Calculated properties

formula  symmetry  case  method  IP [eV]
(1 1 0)-oriented Mg2 O4 Sn1 Zn1 surface  I4mm  6.5 Å thick  DFT-PBE  4.24